First-principles data

[r2SCAN+rVV10//rev-vdW-DF2] the reaction TiCl2* + H* → TiCl* + HCl* on Si-terminated C54-TiSi2(111) (remark: this method puts whole depositions too far uphill): reaction energy relative to isolated adsorbed species, without coadsorbate interactions = 1.30 eV
[rev-vdW-DF2] loss of one H atom from adsorbed CH₃CCH to the Cu(111) surface, leaving CH₃CC* and H* (remark: not checked against measurements): reaction energy relative to isolated adsorbed species, without coadsorbate interactions = 0.48 eV
[RPBE//rev-vdW-DF2] the reaction Co(tmeda)Cl* → CoCl* + tmeda* on Co/Si-terminated CoSi(100), tmeda: tetramethylethylenediamine (remark: this method puts whole depositions too far uphill): reaction energy relative to isolated adsorbed species, without coadsorbate interactions = 0.03 eV
[rev-vdW-DF2] the reaction Ir(CH2CHCHCH2)* + O* → Ir* + CH2CHCHCH2O* on Ir(211) (remark: this method puts whole depositions too far uphill): reaction energy relative to isolated adsorbed species, without coadsorbate interactions = 0.76 eV
[r2SCAN+rVV10//rev-vdW-DF2] dissociation of adsorbed SiFI₂ into adsorbed SiI₂ and adsorbed F on the Ru/Si-terminated (110) surface of CsCl-type RuSi (remark: not checked against measurements): reaction energy relative to isolated adsorbed species, without coadsorbate interactions = 1.37 eV
[r2SCAN+rVV10] hydroxylated wurtzite ZnO(0001) with 5.6 bridging OH/nm², reaction O-ZnEt* + O3 → O-Zn(OOOEt)* (oxidant's insertion; following O-H* + ZnEt2 → O-ZnEt* + C2H6; the grafted Zn is bonded to one O and one OH of the surface), 1.08 nm² cell (remark: not checked against measurements; the polar slab has an unscreened field): reaction energy relative to the separated reactants = -3.17 eV
[RPBE//rev-vdW-DF2] the reaction Al(CH2CHCH2)(C2H5)* → Al(CH2CHCH2)* + C2H5* on Al/Ni-terminated NiAl(110) (remark: this method puts whole depositions too far uphill): reaction energy relative to isolated adsorbed species, without coadsorbate interactions = 0.41 eV
[PBE0-D3(BJ) on r2SCAN+rVV10 geometries] porous low-k organosilicate glass (SiCOH) with two methyl groups per three Si atoms (simulated as Si₂₇C₁₈O₄₅H₅₄), reaction Si-O + H2O → Si-OH + H-O of one molecule with one Si-O bond, at one 1.63 Å bond picked for a low product, with the attacked Si bonded to 3 O and 1 C, and the leaving O to 2 Si at an angle of 160° to the bond (remark: the same calculation in r2SCAN+rVV10 missed its lab check on reaction energies; the glass is a bond-switching model): net reaction energy E_rxn (reference: molecule in vacuum and empty glass matrix, negative values favorable) = -0.33 eV
[optB88-vdW//rev-vdW-DF2] elementary step SiO* → O* + Si* on the Al-terminated (110) surface of γ-phase TiAl (remark: not checked against measurements): reaction energy relative to isolated adsorbed species, without coadsorbate interactions = -0.57 eV
[r2SCAN+rVV10] AlN(0001) with 3/4 ML NH₂ and 1/4 ML NH₃ on the top-layer Al atoms, reaction N-H* + RuCpEt(CO)2 → N-Ru(C5H5)(CO)2* + C2H6 (RuCpEt(CO)2 = dicarbonyl(cyclopentadienyl)(ethyl)ruthenium), 1.00 nm² cell (remark: not checked against measurements; the polar slab has an unscreened field): ΔEr for forming the adsorbed products from the non-interacting reactants = 0.13 eV, ΔE_rxn (separated reactants → separated products) = 0.46 eV, byproduct desorption energy, E_des = 0.33 eV
[HSE06-D3(BJ)//r2SCAN+rVV10 with a ωB97M-V cluster correction] Si(111) terminated with one H per outermost Si atom, etch step H(g) → H (on its neighbour Si), with none of the surface's bonds parted (the first reaction of H• near the Si-Si back bond of (*Si)3SiH), 1.15 nm² cell (remark: not checked against measurements): reaction energy from the separated reactants to the product = -0.23 eV
[rev-vdW-DF2//r2SCAN+rVV10] bare Ge(001)-2×1 surface, reaction Sb (second layer) + Ge (top layer) → Sb (top layer) + Ge (second layer) (direct exchange between the top two layers; the two bonded atoms swap places directly, with no adatom or vacancy to help), 2.56 nm² cell (remark: not checked against measurements; a bare dimer is flat rather than buckled in some state; the reference surface relaxed to a lower form): ΔE_rxn = -0.51 eV